Simulation summary

Ti2Ta3Nb2 (C2/m) | DFT (r2SCAN) | atomic volume 17.8 Å³ per atom